DFT results

With DD-r²SCANH, we obtain for Be2SSe in P-4m2 (at 4.5 GPa) a calculated minimum direct band gap of 4.069 eV. With PBEsol, we obtain for NbNi4Ga in C2/m a B_0 of 205 GPa. With PBEsol, we obtain for Ba2Ga4TeSe7 in Pm an aggregate compressional wave velocity V_P of 3.119 km s⁻¹, a S-wave velocity of the polycrystalline material of 1.753 km s⁻¹ and a Debye temperature from elastic wave velocities of 189.3 K. With MACE-MPA-0 (machine-learned potential), we obtain for Na3TeF in Pm-3m (-2.4% biaxial strain in the (001) plane) a strain energy per atom of 6.221 meV/atom and an avg. in-plane stress (+ = tension) of -1.962 GPa. As measured, Ti (P63/mmc) has a density of 4540 kg/m³ (at STP). With r2SCAN, we obtain for Ti in Fddd a crystal density of 4.621 g/cm3, a mean nearest-neighbour (NN) spacing of 2.762 Å, a cell length a of 2.859 Å, a length of lattice vector b of 5.149 Å, a unit cell dimension c of 9.346 Å and an avg. NN distance at the Ti site (10 neighbors) of 2.854 Å. Calculations on Zn5CdS2Se4 in P1 with Stillinger-Weber (force field) yield an average volume per atom of 22.6 Å³/atom. With MACE-MPA-0 (machine-learned potential), we obtain for CaTl2GeSe4 in I-42m an average volume per atom of 29.7 Å³/atom. Calculations on SnSi7 in Pmm2 (at 1.5 GPa) with LAK yield a calculated bandgap energy of 0.76 eV.